Calculated properties

With rev-vdW-DF2, we obtain for the reaction SiHCl3* → SiCl3* + H* on Si-terminated NbSi2(10-12) precovered with 13.7 Si per nm² (1.53 nm² cell) (remark: this method missed its lab check on clean surfaces' barriers; the layer has a lower arrangement that the search missed; the surface itself rearranges; the clean surface's value is doubtful) a transition-state destabilization relative to the clean surface, both energies referenced to the gas (positive = less stable) of 0.38 eV.

Calculations on the reaction Ru(dmpd)2* → Ru(dmpd)* + dmpd* on Ru(0001) precovered with 1.3 dmpd per nm² (1.59 nm² cell, dmpd: 2,4-dimethylpentadienyl) with rev-vdW-DF2 (remark: this method missed its lab check on clean surfaces' barriers; the clean surface's value is doubtful; the clean surface was searched harder than the layer; the saddle is mainly another motion than the bond's breaking; it binds differently on the clean surface) yield a transition-state destabilization relative to the clean surface, both energies referenced to the gas (positive = less stable) of 1.27 eV.

With rev-vdW-DF2, we obtain for Rh(acac)3* → Rh(acac)2* + acac* on O-precovered Rh(211) (5.6 O/nm²) (1.78 nm² cell, acac: acetylacetonate) (remark: this method missed its lab check on clean surfaces' barriers; DFT didn't follow the whole path; the clean surface's value is doubtful; it binds differently on the clean surface) a transition-state destabilization relative to the clean surface, both energies referenced to the gas (positive = less stable) of 1.48 eV.

Calculations on SiH$_{2}$I$_{2}$* → SiH$_{2}$I* + I* on Co/Si-terminated CoSi(100) with 4.3 preadsorbed PF$_{3}$ per nm² (slab area 1.17 × 10⁻¹⁴ cm² per cell) with r²SCAN+rVV10//rev-vdW-DF2 (remark: the same calculation in rev-vdW-DF2 missed its lab check on clean surfaces' barriers; only an estimate, as no saddle converged; the slab's lower magnetic state isn't used; it binds differently on the clean surface) yield a transition-state destabilization relative to the clean surface, both energies referenced to the gas (positive = less stable) of 2.56 eV.

Calculations on SiH$_{2}$Cl$_{2}$(a) → SiH$_{2}$Cl(a) + Cl(a) on Si-terminated Mo$_{3}$Si(110) predosed to a coverage of 17.7 Mo atoms/nm² (slab area 1.35 × 10⁻¹⁴ cm² per cell) with optB88-vdW//rev-vdW-DF2 (remark: the same calculation in rev-vdW-DF2 missed its lab check on clean surfaces' barriers; a reactant or product has no intact minimum; it binds differently on the clean surface; further bonds break past the saddle) yield a transition-state destabilization relative to the clean surface, both energies referenced to the gas (positive = less stable) of -0.10 eV.

With r²SCAN+rVV10//rev-vdW-DF2, we obtain for the reaction Mo(CH2CHCH2)Cp(CO)2* + O* → Mo(cyclo[CCHCHCHCH])(CH2CHCH2)(CO)2* + OH* on Mo(110) precovered with 4.6 O per nm² (slab area 1.75 × 10⁻¹⁴ cm² per cell) (remark: the same calculation in rev-vdW-DF2 missed its lab check on clean surfaces' barriers; the barrier may be too high, as the path starts above the reactants' lowest state; the clean surface's cell may differ in width) a transition-state destabilization relative to the clean surface, both energies referenced to the gas (positive = less stable) of 0.96 eV.

Calculations on Si$_{2}$H$_{6}$* → 2 SiH$_{3}$* on Ni-precovered, Si-terminated NiSi$_{2}$(111) (15.6 Ni nm⁻²) (slab area 1.15 × 10⁻¹⁴ cm² per cell) with r²SCAN+rVV10//rev-vdW-DF2 (remark: the same calculation in rev-vdW-DF2 missed its lab check on clean surfaces' barriers; the surface itself rearranges; it binds differently on the clean surface) yield a transition-state destabilization relative to the clean surface, both energies referenced to the gas (positive = less stable) of -3.50 eV.

With rev-vdW-DF2, we obtain for the dissociation of adsorbed SiHCl$_{3}$ into adsorbed SiCl$_{3}$ and adsorbed H on the Si-terminated (011) surface of PtSi (b < a < c setting) precovered with 15.8 Si per nm² (slab area 1.58 × 10⁻¹⁴ cm² per cell) (remark: this method missed its lab check on clean surfaces' barriers; the saddle has no imaginary mode on a rigid slab; the search may have missed a lower arrangement of the layer; the clean surface was searched harder than the layer; it binds differently on the clean surface) a transition-state destabilization relative to the clean surface, both energies referenced to the gas (positive = less stable) of 0.29 eV.

Calculations on the elementary step CH$_{3}$CH(CH$_{3}$)OH* → CH$_{3}$CH(CH$_{2}$)OH* + H* on EtCp-covered Ir(111) (1.9 EtCp nm⁻²) (slab area 1.61 × 10⁻¹⁴ cm² per cell) with optB88-vdW//rev-vdW-DF2 (remark: the same calculation in rev-vdW-DF2 missed its lab check on clean surfaces' barriers; it binds differently on the clean surface; the clean surface's cell may differ in width) yield a transition-state destabilization relative to the clean surface, both energies referenced to the gas (positive = less stable) of 0.25 eV.

Calculations on the surface reaction SiH$_{4}$_ad → SiH$_{3}$_ad + H_ad on Si-terminated MoSi$_{2}$(112) (tetragonal phase) in the presence of 6.5 coadsorbed I per nm² (slab area 1.24 × 10⁻¹⁴ cm² per cell) with optB88-vdW//rev-vdW-DF2 (remark: the same calculation in rev-vdW-DF2 missed its lab check on clean surfaces' barriers; the layer has a lower arrangement that the search missed; the surface itself rearranges; it binds differently on the clean surface) yield a transition-state destabilization relative to the clean surface, both energies referenced to the gas (positive = less stable) of 0.74 eV.

Calculations on the Si$_{2}$Cl$_{6}$* → SiCl$_{2}$SiCl$_{3}$* + Cl* step on Ni/Si-terminated NiSi(111) carrying 1.9 preadsorbed acetylacetonate (acac) ligands per nm² (1.54 nm² cell, acac: acetylacetonate) with optB88-vdW//rev-vdW-DF2 (remark: the same calculation in rev-vdW-DF2 missed its lab check on clean surfaces' barriers; the clean surface's cell may differ in width) yield a transition-state destabilization relative to the clean surface, both energies referenced to the gas (positive = less stable) of 0.25 eV.

Calculations on H$_{2}$* → 2 H* on aluminum/rhodium-terminated RhAl(110) precovered with 13.8 hydrogen atoms per square nanometre (slab area 1.01 × 10⁻¹⁴ cm² per cell) with r²SCAN+rVV10//rev-vdW-DF2 (remark: the same calculation in rev-vdW-DF2 missed its lab check on clean surfaces' barriers; getting through the layer probably has a higher barrier; it binds differently on the clean surface; the top lies below the separated reactants or products) yield a transition-state destabilization relative to the clean surface, both energies referenced to the gas (positive = less stable) of 0.61 eV.

Calculations on the reaction Co(iPr-amd)2* → Co(CH3CH(CH3)NC(CH2)NCH(CH3)CH3)(iPr-amd)* + H* on Si-terminated CoSi2(111) precovered with 16.1 Si per nm² (1.49 nm² cell, iPr-amd: N,N'-diisopropylacetamidinate) with r²SCAN+rVV10//rev-vdW-DF2 (remark: the same calculation in rev-vdW-DF2 missed its lab check on clean surfaces' barriers; the clean surface was searched harder than the layer; may be bound too weakly, as this method favours another spin; it binds differently on the clean surface) yield a transition-state destabilization relative to the clean surface, both energies referenced to the gas (positive = less stable) of 1.75 eV.

Calculations on the reaction Al(CH3)2Cl* → Al(CH3)2* + Cl* on Al-terminated γ-TiAl(110) precovered with 8.8 CH3 per nm² (slab area 1.37 × 10⁻¹⁴ cm² per cell) with RPBE//rev-vdW-DF2 (remark: the layer has a lower arrangement that the search missed; the barrier may be too high, as the path starts above the reactants' lowest state; the saddle has no imaginary mode on a rigid slab; the surface itself rearranges; counts from the reactant's rearranged layer; the top may be too high, as its layer is in a higher form than the reactant's; the search may have missed a lower arrangement of the layer; may include a further rebuilding of the surface; the layer is metastable; it binds differently on the clean surface) yield a transition-state destabilization relative to the clean surface, both energies referenced to the gas (positive = less stable) of 3.26 eV.

Calculations on the surface reaction SiH$_{3}$Cl_ad → SiH$_{3}$_ad + Cl_ad on Si-terminated WSi$_{2}$(112) (tetragonal phase) in the presence of 16.9 coadsorbed F per nm² (slab area 1.24 × 10⁻¹⁴ cm² per cell) with rev-vdW-DF2 (remark: this method missed its lab check on clean surfaces' barriers; the layer has a lower arrangement that the search missed; the surface itself rearranges; the layer rearranges into a higher form than its reference, and a lower one may exist; may include a further rebuilding of the surface; it binds differently on the clean surface) yield a transition-state destabilization relative to the clean surface, both energies referenced to the gas (positive = less stable) of 3.95 eV.

With rev-vdW-DF2, we obtain for the reaction Ni(CH2CHCH2)(Cp)* → Ni(CH2CHCH)(Cp)* + H* on Ni-terminated δ-Ni2Si(100) (axes b < a < c) precovered with 2.9 N(CH3)2 per nm² (slab area 1.05 × 10⁻¹⁴ cm² per cell) (remark: this method missed its lab check on clean surfaces' barriers; the surface itself rearranges; the layer rearranges into a higher form than its reference, and a lower one may exist; it binds differently on the clean surface) a transition-state destabilization relative to the clean surface, both energies referenced to the gas (positive = less stable) of 2.17 eV.

Calculations on the reaction Ti(CH3)Cl3* → Ti(CH2)Cl3* + H* on Si-terminated C54-TiSi2(111) precovered with 10.3 Cl per nm² (1.36 nm² cell) with r²SCAN+rVV10//rev-vdW-DF2 (remark: the same calculation in rev-vdW-DF2 missed its lab check on clean surfaces' barriers; the layer has a lower arrangement that the search missed; the surface itself rearranges; counts from the reactant's rearranged layer; the top may be too high, as its layer is in a higher form than the reactant's; may include a further rebuilding of the surface; the clean surface was searched harder than the layer; it binds differently on the clean surface) yield a transition-state destabilization relative to the clean surface, both energies referenced to the gas (positive = less stable) of 1.71 eV.

Calculations on SiH$_{3}$Cl(ads) → SiH$_{2}$Cl(ads) + H(ads) on Si-terminated RhSi(011), MnP structure with axes b < a < c, at an F precoverage of 10.1 nm⁻² (slab area 1.58 × 10⁻¹⁴ cm² per cell) with r²SCAN+rVV10//rev-vdW-DF2 (remark: the same calculation in rev-vdW-DF2 missed its lab check on clean surfaces' barriers; the layer has a lower arrangement that the search missed; the saddle has no imaginary mode on a rigid slab; the surface itself rearranges; counts from the reactant's rearranged layer; may include a further rebuilding of the surface; the saddle is mainly another motion than the bond's breaking; it binds differently on the clean surface) yield a transition-state destabilization relative to the clean surface, both energies referenced to the gas (positive = less stable) of -0.06 eV.

With RPBE//rev-vdW-DF2, we obtain for the SiH$_{3}$N(CH$_{3}$)$_{2}$* → N(CH$_{3}$)$_{2}$* + SiH$_{3}$* step on a mixed Ru/Si-terminated CsCl-type RuSi(110) slab carrying 14.4 extra Si atoms per nm² (slab area 0.97 × 10⁻¹⁴ cm² per cell) (remark: it binds differently on the clean surface) a transition-state destabilization relative to the clean surface, both energies referenced to the gas (positive = less stable) of 0.71 eV.

With optB88-vdW//rev-vdW-DF2, we obtain for the reaction Al(CH3CH(CH2)CH3)3* → Al(CH3CH(CH2)CH3)2* + CH3CH(CH2)CH3* on Al/Sc-terminated Al3Sc(111) precovered with 6.9 Cl per nm² (2.03 nm² cell) (remark: the same calculation in rev-vdW-DF2 missed its lab check on clean surfaces' barriers; the layer rearranges into a higher form than its reference, and a lower one may exist; it binds differently on the clean surface) a transition-state destabilization relative to the clean surface, both energies referenced to the gas (positive = less stable) of 1.00 eV.

Calculations on SiHCl$_{3}$(a) → SiHCl$_{2}$(a) + Cl(a) on Si-terminated TaSi$_{2}$(10-12) predosed to a coverage of 17.7 Ta atoms/nm² (slab area 1.53 × 10⁻¹⁴ cm² per cell) with optB88-vdW//rev-vdW-DF2 (remark: the same calculation in rev-vdW-DF2 missed its lab check on clean surfaces' barriers; the layer has a lower arrangement that the search missed; the saddle is mainly another motion than the bond's breaking; the clean surface's value is doubtful; further bonds break past the saddle; it binds differently on the clean surface) yield a transition-state destabilization relative to the clean surface, both energies referenced to the gas (positive = less stable) of -0.98 eV.

With r²SCAN+rVV10//rev-vdW-DF2, we obtain for the dissociation of adsorbed H$_{2}$ into 2 adsorbed H on Al/Ir-terminated IrAl(110) precovered with I at 4.9 atoms/nm² (slab area 1.02 × 10⁻¹⁴ cm² per cell) (remark: the same calculation in rev-vdW-DF2 missed its lab check on clean surfaces' barriers; the clean surface's value is doubtful; it binds differently on the clean surface) a transition-state destabilization relative to the clean surface, both energies referenced to the gas (positive = less stable) of 0.97 eV.

With rev-vdW-DF2, we obtain for the reaction SiH2I2* → SiH2I* + I* on Si-terminated IrSi(011) (axes b < a < c) precovered with 2.5 CH2CHCH2 per nm² (slab area 1.57 × 10⁻¹⁴ cm² per cell) (remark: this method missed its lab check on clean surfaces' barriers; the saddle is mainly another motion than the bond's breaking; it binds differently on the clean surface; the clean surface's value is doubtful) a transition-state destabilization relative to the clean surface, both energies referenced to the gas (positive = less stable) of 0.81 eV.

With RPBE//rev-vdW-DF2, we obtain for the reaction AlH(CH3)2* → AlH(CH3)* + CH3* on Al-terminated RuAl(100) precovered with 1.9 dmbd per nm² (1.61 nm² cell, dmbd: 2,3-dimethylbutadiene) (remark: the clean surface's cell may differ in width) a transition-state destabilization relative to the clean surface, both energies referenced to the gas (positive = less stable) of 0.78 eV.